Calculations on monoclinic Cs2H2P2O7 (space group #15) with DFT-HSE06 yield a computed lowest direct bandgap of 7.06 eV and a computed band-gap energy (incl. SOC) of 7.06 eV.

Calculations on CaSnSiS4 (space group P21/m) with r²SCAN+rVV10 yield a mean Bader basin volume V_Bader of Ca of 13.7 Å3, a mean Bader basin volume V_Bader of Sn of 22.9 Å3, a mean Bader basin volume V_Bader of Si of 5.4 Å3 and a mean Bader basin volume V_Bader of S of 29.5 Å3.